Crystal, Symmetry, Case, Method, Remark, Result
Ba2MnB6O12, R-3, "(10-11) surface, ending in O over O, from the bulk band edges", DFT-HSE06, -, ionization potential (IP) 6.1 eV
1T-VSe2, P-3m1, dilute Al solute, r2SCAN+rVV10, it replaces V, solution energy at the solubility limit 0.57 eV; ΔV 1.8 Å³ per solute atom
K2AgSbS4, Pnn2, "interstitial S, in the growth that favours it most", r2SCAN+rVV10 with HSE06 band edges, further charges may be stable, defect formation energy E^f for a mid-gap Fermi level 0.99 eV
hexagonal tungsten bronze-type AlF₃, -, point defect Liᵢ, r2SCAN with HSE06 band edges, -, "zero-phonon energy for hole capture at a centre of charge 0 9.36 eV; Franck–Condon shift for hole capture at charge 0 0.98 eV; ⟨ħω⟩ (h⁺ capture, initial q = 0) 59 meV; lower bound on the Huang–Rhys factor S for hole capture in charge state 0 16.6; crossing-point barrier for nonradiative multiphonon hole capture by the center in charge state 0 18.01 eV; PL peak position for radiative hole capture by the 0 charge state 8.38 eV"